Computed values

| formula | symmetry | theory | wavelength of the reflectance dip [nm] | reflectivity at the dip wavelength [%] |
|---|---|---|---|---|
| V6RuIr | Amm2 | DFT (r2SCAN) | 480 | 58 |